DFT results

Crystal	Space group	System	Functional	Remark	Result
NbNi2Al5	I4/mmm	(100) surface, 5.9 Å film	r²SCAN	-	D(E) averaged from about 0.2 eV below to about 0.2 eV above E<sub>F</sub> 0.401 states/eV per atom
Cd<sub>3</sub>MgTe<sub>4</sub>	P-43m, no. 215	-	GGA-PBEsol	-	Voigt-Reuss-Hill Poisson ratio ν<sub>VRH</sub> 0.352; isotropic aggregate V<sub>P</sub> 3.288 km s⁻¹; S-wave velocity of the polycrystalline material 1.573 km s⁻¹; Debye characteristic temperature from elastic data 162.5 K
CdO<sub>8</sub>Si<sub>2</sub>Zn<sub>3</sub>	Imm2, no. 44	Sn<sub>Si</sub>, site fraction 1/4	LDA	doubtful: it includes the strain energy of another functional's geometry	substitutional energy 3.11 eV
OZr<sub>3</sub>	P6<sub>3</sub>22, no. 182	-	BEEF-vdW	-	D(E) averaged from about 0.4 eV below to about 0.4 eV above E<sub>F</sub> 0.709 states/eV per atom
Cs<sub>2</sub>Se<sub>4</sub>TlV(100) surface	I-42m, no. 121	slab thickness = 12.7 Å	r²SCAN	-	conduction band minimum below the vacuum level 3.80 eV
IrLa(10-10) surface	P6<sub>3</sub>/mmc, no. 194	slab thickness = 7.7 Å	r2SCAN+SOC	-	D(E) averaged from about 0.2 eV below to about 0.2 eV above E<sub>F</sub> 0.578 states/eV per atom
In<sub>2</sub>N<sub>2</sub>Sr	P6<sub>3</sub>/mmc, no. 194	In<sub>Sr</sub><sup>0</sup>, supercell size: 40 atoms, reference: pure elements	GGA-PBEsol	doubtful	formation enthalpy 3.04 eV
AsCaPt	P-6m2, no. 187	Pt<sub>As</sub><sup>0</sup> (site 2 of 2), supercell size: 36 atoms, reference: pure elements	r2SCAN+SOC	doubtful: it includes the strain energy of another functional's geometry	formation enthalpy 1.76 eV
AuGa<sub>2</sub>LaPt(110) surface	P4/nmm, no. 129	slab thickness = 6.6 Å	HSE	-	D(E) averaged from about 0.2 eV below to about 0.2 eV above E<sub>F</sub> 0.509 states/eV per atom
Sc3Ga2Al3P8	Cmm2	neutral Sc vacancy (site 2 of 2), 32-atom cell	LDA	doubtful: the cell, or its vacuum, may be too small for this result	total magnetization of the cell 0.333 Bohr magnetons; highest spin moment of any atom 0.045 Bohr magnetons
Li2MnF5	P-1	O substituting for F (next to 2 Li and 2 Mn), 1 in 20	r²SCAN	-	total magnetization of the cell 1 Bohr magnetons; highest spin moment of any atom 3.425 Bohr magnetons
Br<sub>6</sub>Rb<sub>2</sub>Zr(111) surface	Fm-3m, no. 225	slab thickness = 12.3 Å	r²SCAN	-	ionization potential 6.65 eV
Ga<sub>4</sub>MgV<sub>2</sub>	I4/mmm, no. 139	Mo<sub>V</sub>, site fraction 1/8	r²SCAN	doubtful: the cells may be in different spin or electronic states, so their differences needn't come from the stated change	D(E) averaged from about 0.4 eV below to about 0.4 eV above E<sub>F</sub> 0.246 states/eV per atom
Ir<sub>3</sub>PtSi<sub>4</sub>Zr<sub>2</sub>	C222, no. 21	-	r²SCAN	-	D(E) averaged from about 0.4 eV below to about 0.4 eV above E<sub>F</sub> 0.357 states/eV per atom
MgNbOsGa	F-43m	-	r²SCAN	-	cell parameter a 6.272 Å; density ρ 10.15 g/cc; avg. NN distance r<sub>NN</sub> 2.716 Å; minimum atomic pair distance r<sub>min</sub> 2.716 Å
Si<sub>2</sub>Sn<sub>3</sub>	Cm, no. 8	V<sub>Sn</sub><sup>0</sup> (site 5 of 6), 30-atom simulation cell, Si-rich chemical potentials	GGA-PBEsol	-	formation enthalpy 0.99 eV
NPtSbSr<sub>2</sub>	P4/mmm, no. 123	V<sub>N</sub><sup>0</sup>, supercell size: 30 atoms, reference: pure elements	HSE	doubtful: it includes the strain energy of another functional's geometry	formation enthalpy 2.06 eV
La2AlSi	Pmc21	(010) surface, 18.2 Å film	PET-OMAD-S (machine-learned potential)	-	surface energy σ 0.81 J/m2
Mo<sub>4</sub>Ni<sub>3</sub>	Cmmm, no. 65	Fe<sub>Mo</sub> (15-fold site), site fraction 1/16	GGA-PBEsol	doubtful: the cells may be in different spin or electronic states, so their differences needn't come from the stated change	D(E) averaged from about 0.4 eV below to about 0.4 eV above E<sub>F</sub> 1.107 states/eV per atom
HgS	Pmn21	(100) surface, 3.8 Å film	r²SCAN	-	surface energy σ 0.10 J/m2
Cd<sub>3</sub>Mg<sub>3</sub>S<sub>2</sub>Te<sub>4</sub>	P1, no. 1	Cl<sub>S</sub> (next to 2 Cd and 2 Mg), site fraction 1/6	TM	doubtful: it includes the strain energy of another functional's geometry	substitutional energy 0.74 eV
Nb3N2	R-3c	-	MACE-MPA-0 (machine-learned potential)	-	formation enthalpy -1.01 eV atom⁻¹
CoFe<sub>6</sub>(101) surface	I4/mmm, no. 139	slab thickness = 8.3 Å	BEEF-vdW	-	WF 4.16 eV
Zr5Te4	I4/m	-	TASK	-	D(E) averaged from about 0.4 eV below to about 0.4 eV above E<sub>F</sub> 0.583 states/eV per atom
BaI<sub>2</sub>O<sub>6</sub>(010) surface	C2/c, no. 15	slab thickness = 7.9 Å	SevenNet-l3i5 (machine-learned potential)	-	surface energy σ 0.30 J/m2
tetragonal IrV	-	Sb<sub>Ir</sub>, site fraction 1/16	GGA-PBEsol	-	substitutional energy 0.81 eV
Cs2FeF6	P-3m1	(11-20) surface, 9.1 Å film	r²SCAN	-	conduction band minimum below the vacuum level 6.03 eV
Al<sub>6</sub>CoNi	P-6m2, no. 187	-	LDA	-	D(E) averaged from about 0.4 eV below to about 0.4 eV above E<sub>F</sub> 0.351 states/eV per atom
BiCs<sub>2</sub>F<sub>6</sub>(10-10) surface	P-3m1, no. 164	slab thickness = 5.6 Å	r2SCAN+SOC	doubtful: the average over energy may be far from the value at the Fermi level itself, and can even change the other way	D(E) averaged from about 0.2 eV below to about 0.2 eV above E<sub>F</sub> 0.570 states/eV per atom
AlGa<sub>3</sub>Pt<sub>2</sub>Sc<sub>2</sub>	Cm, no. 8	-	HSE	-	D(E) averaged from about 0.2 eV below to about 0.2 eV above E<sub>F</sub> 0.287 states/eV per atom
L12 Pt<sub>3</sub>Sn(111) surface	-	slab thickness = 11.6 Å	WC	doubtful: it includes the strain energy of another functional's geometry	surface energy σ 1.47 J/m2
alpha-Ti	-	Ga<sub>Ti</sub>, 5.56% Ga doping	BLYP	-	D(E) averaged from about 0.4 eV below to about 0.4 eV above E<sub>F</sub> 1.359 states/eV per atom